DFT results

| Crystal | Symmetry | Method | Result |
|---|---|---|---|
| potassium lithium thorium sulfide (KLiThS3) | Cmcm, no. 63 | r2SCAN + SOC | energy separation of the spin-split valence bands 0.00 meV; spin-splitting coefficient αVB 0.00 eV Å; SOC-induced conduction-band spin splitting 0.00 meV; conduction band spin splitting parameter αc 0.00 eV Å |
| Ba2NiPt6Si | R-3m | r2SCAN | DOS at EF 0.39 per eV per atom |
| Hf-Ti-Ta-Pd compound HfTiTaPd | P4mm, no. 99 | r2SCAN | volume 18 Å3/atom |
| lithium gallium aluminum selenide (Li2GaAlSe4) | I-4, no. 82 | r2SCAN | theoretical smallest direct band-gap energy Eg,dir 3.14 eV |